First-principles data

With r²SCAN+U, we obtain for MnTiO4 (space group I-4m2) an electron density-of-states effective mass of 0.32 m₀, a N<sub>c</sub> at 300 K of 4.5e+18 cm^-3, an energy offset of the next same-spin conduction band of 1.12 eV, a separation between E<sub>c</sub>↑ and E<sub>c</sub>↓ of 1.74 eV, an effective mass of holes of 2.5 m₀ and a m<sub>h</sub>* (DOS) of 2.8 m₀.